At the LDA level, N5 Sc6 (C2/m, monoclinic) shows an average DOS within approximately ±0.4 eV of the Fermi level of 0.259 states/eV per atom.
According to r2SCAN+rVV10, a neutral Hᵢ center in In3 Mg2 Ni3 (P6₃/mcm, hexagonal) (32-atom cell) has an average DOS within approximately ±0.4 eV of the Fermi level of 0.325 states/eV per atom.
According to LDA, a neutral Va_Ir center (next to 12 Ir) in Ir7 V1 (Fm-3m, cubic) (32-atom cell) has an average DOS within approximately ±0.4 eV of the Fermi level of 0.827 states/eV per atom.
According to TASK, a neutral Arᵢ center in In3 Se2 (R-3m, rhombohedral) (35-atom cell) has an average DOS within approximately ±0.4 eV of the Fermi level of 0.190 states/eV per atom.
At the LDA level, W substituting for Nb in HfNbMn2 (P4/mmm) (1 in 8) shows an average DOS within approximately ±0.4 eV of the Fermi level of 0.843 states/eV per atom, a net magnetic moment of the simulation cell (spin only) of 0.050 μ_B and a maximum spin magnetic moment on a single atom of 0.005 μ_B.
At the MVS level, C8 Nb3 Ti5 (R3m, rhombohedral) shows an average DOS within approximately ±0.4 eV of the Fermi level of 0.245 states/eV per atom.
According to HSE06, Ca2Pt4GaSn3 (P-4m2) has an average DOS within approximately ±0.4 eV of the Fermi level of 0.394 states/eV per atom.
According to PBEsol, ordered Ge₃.₅Si₁.₅C₂ (Cm, monoclinic) has an average DOS within approximately ±0.4 eV of the Fermi level of 0.188 states/eV per atom.
According to r2SCAN, a Be_Cu center in copper aluminate (Fd-3m, cubic) (1 in 4) has an average DOS within approximately ±0.4 eV of the Fermi level of 0.286 states/eV per atom, a spin polarization P close to the Fermi level of -95.71 %, a net magnetic moment of the simulation cell (spin only) of 3 μ_B and a maximum spin magnetic moment on a single atom of 0.722 μ_B.
According to LDA, Ta substituting for Zr in Hf3Zr3FeBi2 (P-62m) (16.7% Ta) has an average DOS within approximately ±0.4 eV of the Fermi level of 0.868 states/eV per atom.
At the r2SCAN level, a Ga_Al center in Al1 Ir1 Mn1 Nb1 (F-43m, cubic) (12.5% Ga) (remark: doubtful: the average over energy may be far from the value at the Fermi level itself, and can even change the other way) shows an average DOS within approximately ±0.4 eV of the Fermi level of 0.141 states/eV per atom.
At the r2SCAN+SOC level, an In_Sn center in Co1 Sn1 Ti4 (P4/mcc, tetragonal) (1 in 4) shows an average DOS within approximately ±0.4 eV of the Fermi level of 1.221 states/eV per atom.
At the HSE06 level, famatinite (Cu₃SbS₄) shows an average DOS within approximately ±0.4 eV of the Fermi level of 0.010 states/eV per atom.
At the optPBE-vdW level, a neutral Ge-on-Mn antisite in CaCoMnGe2 (I-4m2) (25-atom cell) shows an average DOS within approximately ±0.4 eV of the Fermi level of 0.707 states/eV per atom, a spin polarization P close to the Fermi level of -9.09 %, a net magnetic moment of the simulation cell (spin only) of 10.21 μ_B and a maximum spin magnetic moment on a single atom of 2.673 μ_B.
According to r2SCAN+D3(BJ)-ATM, a neutral Zr-on-Zn antisite (site 1 of 2) in HfZr12Zn3 (P4/mmm) (32-atom cell) has an average DOS within approximately ±0.4 eV of the Fermi level of 1.064 states/eV per atom.
According to TM, a P_C center (site 1 of 4) in ordered Hf₂.₅Zr₀.₅C₂N (P3m1, trigonal) (1 in 16) has an average DOS within approximately ±0.4 eV of the Fermi level of 0.188 states/eV per atom.
At the HSE06 level, a neutral Sn-on-Au antisite (site 5 of 5) in Au5GaSn4 (P1) (30-atom cell) shows an average DOS within approximately ±0.4 eV of the Fermi level of 0.337 states/eV per atom.
According to HSE06, a neutral v_Ca center (site 3 of 3) in Ba5 Ca5 Sr2 (C2/m, monoclinic) (36-atom cell) has an average DOS within approximately ±0.4 eV of the Fermi level of 1.222 states/eV per atom.
At the HSE06 level, B1 Br1 Cl4 Sc4 (C2/m, monoclinic) shows an average DOS within approximately ±0.4 eV of the Fermi level of 0.292 states/eV per atom.
According to HSE06, Ga2Al2N3As (P1) has an average DOS within approximately ±0.4 eV of the Fermi level of 0.030 states/eV per atom.
At the BEEF-vdW level, a neutral Pd vacancy in Sc5Pd2As (Fmmm) (32-atom cell) shows an average DOS within approximately ±0.4 eV of the Fermi level of 1.069 states/eV per atom.
According to r2SCAN, a neutral Si_Ge center in Ge2 Ir1 La1 Si1 (I4mm, tetragonal) (25-atom cell) has an average DOS within approximately ±0.4 eV of the Fermi level of 0.303 states/eV per atom.
At the LDA level, a Se_S center (site 2 of 3) in Cr5 S8 (C2/m, monoclinic) (1 in 16) (remark: not the ground state) shows an average DOS within approximately ±0.4 eV of the Fermi level of 0.430 states/eV per atom, a spin polarization P close to the Fermi level of 90.70 %, a net magnetic moment of the simulation cell (spin only) of 27.99 μ_B and a maximum spin magnetic moment on a single atom of 3.270 μ_B.
According to r2SCAN+SOC, Ga4 Pt13 Y6 (Im-3m, cubic) has an average DOS within approximately ±0.4 eV of the Fermi level of 0.326 states/eV per atom.
According to HSE06, a neutral Pt-on-Au antisite in Sc4Pt2AuAg (R-3m) (32-atom cell) has an average DOS within approximately ±0.4 eV of the Fermi level of 0.494 states/eV per atom.
At the PBEsol level, Cu substituting for Ir (site 4 of 4) in VIr8Ni2 (P-1) (1 in 24) shows an average DOS within approximately ±0.4 eV of the Fermi level of 0.983 states/eV per atom.
According to vdW-DF2, a Hf_V center (next to 4 Ti and 4 V) in Ir1 Ti1 V2 (F-43m, cubic) (1 in 16) has an average DOS within approximately ±0.4 eV of the Fermi level of 0.876 states/eV per atom.
According to PBEsol, an In_Mo center in pyrochlore Y₂Mo₂O₇ (1 in 8) has an average DOS within approximately ±0.4 eV of the Fermi level of 0.296 states/eV per atom, a spin polarization P close to the Fermi level of 87.89 %, a net magnetic moment of the simulation cell (spin only) of 13 μ_B and a maximum spin magnetic moment on a single atom of 1.232 μ_B.
At the MS-B86bl level, a neutral Yᵢ center in O1 Y3 (P6₃22, hexagonal) (24-atom cell) shows an average DOS within approximately ±0.4 eV of the Fermi level of 0.921 states/eV per atom.
At the PBEsol level, Al6 Cu2 Mo1 (P-3m1, trigonal) shows an average DOS within approximately ±0.4 eV of the Fermi level of 0.425 states/eV per atom.
According to OFR2, a C_N center (site 1 of 4) in Al2 Ga1 N2 P1 (P3m1, trigonal) (6.25% C) has an average DOS within approximately ±0.4 eV of the Fermi level of 0.056 states/eV per atom.
At the r2SCAN level, Al3 Mo1 Sc2 Ti2 (F222, orthorhombic) (remark: doubtful: the average over energy may be far from the value at the Fermi level itself, and can even change the other way) shows an average DOS within approximately ±0.4 eV of the Fermi level of 0.490 states/eV per atom.